Simulation summary

Compound  Case  Theory  Remark  Passivation reaction energy (negative if exothermic) exchanging atoms with grey As and Si (Fermi level at mid-gap of Al0.25Ga0.75N) [eV]
Si dangling-bond site backed by three N and substituted with As, near the interface of Si₃N₄ on the polar orientations of Al₀.₂₅Ga₀.₇₅N  1.0 Å from the N-face Al₀.₂₅Ga₀.₇₅N (0001̄) interface (interface 2) into the amorphous Si₃N₄  r²SCAN  one site in one model; not checked against measurements  2.29